DFT (r2SCAN) run on Y2CdGe2 (space group P4/mbm) finished: theoretical band gap = 0.00 eV
hybrid DFT (HSE06) run on HfO8Zr3 (space group I-42m) finished: theoretical band gap = 5.83 eV
DFT (r2SCAN) run on CoH4MgNa (space group I4mm), spin-paired calculation finished: theoretical band gap = 0.00 eV
DFT (r2SCAN) run on As4HfZr (space group P21/m) finished: theoretical band gap = 0.00 eV